Formula & Space group & System & Method & Result & experimental value \\
\hline
trigonal Mo2 Se1 Te3 & P3m1 & (0001)-plane biaxial strain: +1.5% & PBE+D3(BJ) & hole effective mass (harmonic mean over directions) 1.177 m0; strain-induced change in total energy 5.164 meV/atom; average in-plane normal stress (+ tensile, − compressive) 2.438 GPa & - \\
Heusler Ni2MnSn & Fm-3m & - & PBEsol & net magnetic moment μ 1.00 μ_B/atom & saturation moment per atom = 1.02 μB \\
Pb3ZnS2Se2 & Cm & - & LDA & V/N 30.2 Å^3/atom & - \\
Fe3BP & Cmcm & - & PBE & net magnetic moment μ 0.73 μ_B/atom & - \\
hexagonal rhodium aluminide (RhAl) & P-6m2 & - & PBE & N(E) within ~0.2 eV of E_F 0.709 states/eV per atom; average Fermi velocity 4.988 10⁵ m/s & - \\
orthorhombic As3 Ga1 In2 & Imm2 & (001)-plane biaxial strain: +1% & PBE & lowest optical phonon frequency at Γ (imaginary shown as negative) 53.30 cm^-1 & - \\
trigonal Cu1 Ir3 Ni2 & P3m1 & - & RPBE & N(E) within ~0.2 eV of E_F 1.327 states/eV per atom; spin polarization P close to the Fermi level -22.20 %; largest single-site spin moment (m_max) 0.804 μ_B & - \\
orthorhombic Ag1 Cu1 O1 & Cmcm & - & GLLB-SC & calculated E_g 1.33 eV & - \\